First-principles data

1. C54 TiSi2 with Mn substituted on Ti sites at the (131) twin boundary, boundary solute density of one atom per 0.73 nm², a, b and c assigned from shortest to longest axis: DFT-PBEsol (remark: not checked against measurements) segregation energy at the most stable site, relative to a substitutional site in bulk TiSi2 (negative = favorable segregation) -0.33 eV